{"formula": "magnesium gallium sulfide Mg3Ga2S6", "sg": "R3", "xc": "r2SCAN", "κL along a at 300 K (BTE, r2SCAN) [W m-1 K-1]": 6.22, "b-axis κl at T = 300 K obtained by solving the BTE with the r²SCAN functional [W m-1 K-1]": 6.22, "κL along c at 300 K (r2SCAN-BTE) [W m-1 K-1]": 6.15, "Λ at κ_cum/κL = 0.5 (r2SCAN phonon BTE, 300 K) [nm]": 85.1, "average lattice thermal conductivity κL at 300 K without isotope scattering (Boltzmann transport equation, r2SCAN) [W m-1 K-1]": 6.25, "4ph scattering rate Γ_4ph normalised by the total rate for heat-carrying modes at 300 K (BTE with r2SCAN force constants) [%]": 7.6}
{"formula": "ScV3O9", "sg": "P21/m", "xc": "r2SCAN", "κL along a at 300 K (BTE, r2SCAN) [W m-1 K-1]": 3.75, "b-axis κl at T = 300 K obtained by solving the BTE with the r²SCAN functional [W m-1 K-1]": 4.43, "κL along c at 300 K (r2SCAN-BTE) [W m-1 K-1]": 4.05, "Λ at κ_cum/κL = 0.5 (r2SCAN phonon BTE, 300 K) [nm]": 25.6, "average lattice thermal conductivity κL at 300 K without isotope scattering (Boltzmann transport equation, r2SCAN) [W m-1 K-1]": 4.04, "4ph scattering rate Γ_4ph normalised by the total rate for heat-carrying modes at 300 K (BTE with r2SCAN force constants) [%]": 7.8}
{"formula": "InGeTe", "sg": "R-3m", "xc": "r2SCAN+rVV10", "remark": "without scattering by electrons", "κL along a at 300 K (BTE, r2SCAN) [W m-1 K-1]": 13.39, "b-axis κl at T = 300 K obtained by solving the BTE with the r²SCAN functional [W m-1 K-1]": 13.39, "κL along c at 300 K (r2SCAN-BTE) [W m-1 K-1]": 1.70, "average lattice thermal conductivity κL at 300 K without isotope scattering (Boltzmann transport equation, r2SCAN) [W m-1 K-1]": 10.01, "maximum directional lattice thermal conductivity at 300 K from the Boltzmann transport equation with r2SCAN [W m-1 K-1]": 13.39}
{"formula": "tungsten nitride W5N6", "sg": "P6_3/mcm", "xc": "r2SCAN", "remark": "without scattering by electrons; metallic, and in good metals electrons carry most of the heat; the lattice part leaves out scattering by electrons, so may be too high", "κL along a at 300 K (BTE, r2SCAN) [W m-1 K-1]": 59.04, "b-axis κl at T = 300 K obtained by solving the BTE with the r²SCAN functional [W m-1 K-1]": 59.04, "κL along c at 300 K (r2SCAN-BTE) [W m-1 K-1]": 43.83, "average lattice thermal conductivity κL at 300 K without isotope scattering (Boltzmann transport equation, r2SCAN) [W m-1 K-1]": 67.82, "maximum directional lattice thermal conductivity at 300 K from the Boltzmann transport equation with r2SCAN [W m-1 K-1]": 59.04}
{"formula": "α-MnSe", "xc": "r2SCAN", "remark": "without scattering by spins", "κL along a at 300 K (BTE, r2SCAN) [W m-1 K-1]": 4.70, "b-axis κl at T = 300 K obtained by solving the BTE with the r²SCAN functional [W m-1 K-1]": 4.70, "κL along c at 300 K (r2SCAN-BTE) [W m-1 K-1]": 4.70, "average lattice thermal conductivity κL at 300 K without isotope scattering (Boltzmann transport equation, r2SCAN) [W m-1 K-1]": 4.73, "maximum directional lattice thermal conductivity at 300 K from the Boltzmann transport equation with r2SCAN [W m-1 K-1]": 4.70}
{"formula": "strontium scandium oxide SrSc2O4", "sg": "Cmcm", "xc": "r2SCAN", "κL along a at 300 K (BTE, r2SCAN) [W m-1 K-1]": 11.27, "b-axis κl at T = 300 K obtained by solving the BTE with the r²SCAN functional [W m-1 K-1]": 6.90, "κL along c at 300 K (r2SCAN-BTE) [W m-1 K-1]": 7.89, "Λ at κ_cum/κL = 0.5 (r2SCAN phonon BTE, 300 K) [nm]": 32.3, "average lattice thermal conductivity κL at 300 K without isotope scattering (Boltzmann transport equation, r2SCAN) [W m-1 K-1]": 8.71, "4ph scattering rate Γ_4ph normalised by the total rate for heat-carrying modes at 300 K (BTE with r2SCAN force constants) [%]": 5.9}
{"formula": "Sr2GaGeP", "sg": "P2_1/m", "xc": "r2SCAN", "κL along a at 300 K (BTE, r2SCAN) [W m-1 K-1]": 1.48, "b-axis κl at T = 300 K obtained by solving the BTE with the r²SCAN functional [W m-1 K-1]": 4.26, "κL along c at 300 K (r2SCAN-BTE) [W m-1 K-1]": 1.33, "Λ at κ_cum/κL = 0.5 (r2SCAN phonon BTE, 300 K) [nm]": 19.6, "average lattice thermal conductivity κL at 300 K without isotope scattering (Boltzmann transport equation, r2SCAN) [W m-1 K-1]": 2.39, "4ph scattering rate Γ_4ph normalised by the total rate for heat-carrying modes at 300 K (BTE with r2SCAN force constants) [%]": 10.9}
{"formula": "PbSb2Te4", "sg": "R-3m", "xc": "r2SCAN+rVV10", "κL along a at 300 K (BTE, r2SCAN) [W m-1 K-1]": 1.31, "b-axis κl at T = 300 K obtained by solving the BTE with the r²SCAN functional [W m-1 K-1]": 1.31, "κL along c at 300 K (r2SCAN-BTE) [W m-1 K-1]": 0.56, "Λ at κ_cum/κL = 0.5 (r2SCAN phonon BTE, 300 K) [nm]": 8.8, "average lattice thermal conductivity κL at 300 K without isotope scattering (Boltzmann transport equation, r2SCAN) [W m-1 K-1]": 1.06, "4ph scattering rate Γ_4ph normalised by the total rate for heat-carrying modes at 300 K (BTE with r2SCAN force constants) [%]": 11.0}
{"formula": "holmium tungsten oxide Ho6WO12", "sg": "R-3", "xc": "r2SCAN", "κL along a at 300 K (BTE, r2SCAN) [W m-1 K-1]": 3.85, "b-axis κl at T = 300 K obtained by solving the BTE with the r²SCAN functional [W m-1 K-1]": 3.85, "κL along c at 300 K (r2SCAN-BTE) [W m-1 K-1]": 5.07, "Λ at κ_cum/κL = 0.5 (r2SCAN phonon BTE, 300 K) [nm]": 51.0, "average lattice thermal conductivity κL at 300 K without isotope scattering (Boltzmann transport equation, r2SCAN) [W m-1 K-1]": 4.26, "4ph scattering rate Γ_4ph normalised by the total rate for heat-carrying modes at 300 K (BTE with r2SCAN force constants) [%]": 9.0}
{"formula": "strontium indium phosphide Sr3InP3", "sg": "Pnma", "xc": "r2SCAN+rVV10", "κL along a at 300 K (BTE, r2SCAN) [W m-1 K-1]": 1.41, "b-axis κl at T = 300 K obtained by solving the BTE with the r²SCAN functional [W m-1 K-1]": 3.31, "κL along c at 300 K (r2SCAN-BTE) [W m-1 K-1]": 1.69, "Λ at κ_cum/κL = 0.5 (r2SCAN phonon BTE, 300 K) [nm]": 26.5, "average lattice thermal conductivity κL at 300 K without isotope scattering (Boltzmann transport equation, r2SCAN) [W m-1 K-1]": 2.14, "4ph scattering rate Γ_4ph normalised by the total rate for heat-carrying modes at 300 K (BTE with r2SCAN force constants) [%]": 6.7}
{"formula": "AgBS2", "sg": "I-42d", "xc": "r2SCAN", "κL along a at 300 K (BTE, r2SCAN) [W m-1 K-1]": 2.92, "b-axis κl at T = 300 K obtained by solving the BTE with the r²SCAN functional [W m-1 K-1]": 2.92, "κL along c at 300 K (r2SCAN-BTE) [W m-1 K-1]": 2.42, "Λ at κ_cum/κL = 0.5 (r2SCAN phonon BTE, 300 K) [nm]": 7.8, "average lattice thermal conductivity κL at 300 K without isotope scattering (Boltzmann transport equation, r2SCAN) [W m-1 K-1]": 2.80, "4ph scattering rate Γ_4ph normalised by the total rate for heat-carrying modes at 300 K (BTE with r2SCAN force constants) [%]": 24.5}
{"formula": "LSO (Lu2SiO5)", "xc": "r2SCAN", "κL along a at 300 K (BTE, r2SCAN) [W m-1 K-1]": 3.66, "b-axis κl at T = 300 K obtained by solving the BTE with the r²SCAN functional [W m-1 K-1]": 3.71, "κL along c at 300 K (r2SCAN-BTE) [W m-1 K-1]": 3.40, "Λ at κ_cum/κL = 0.5 (r2SCAN phonon BTE, 300 K) [nm]": 35.4, "average lattice thermal conductivity κL at 300 K without isotope scattering (Boltzmann transport equation, r2SCAN) [W m-1 K-1]": 3.53, "4ph scattering rate Γ_4ph normalised by the total rate for heat-carrying modes at 300 K (BTE with r2SCAN force constants) [%]": 6.7, "measured": "thermal conductivity 4.9 W/(m K) (monoclinic, single crystal, 303 K, undoped), thermal conductivity 5.3 W/(m K) (monoclinic C, single crystal)"}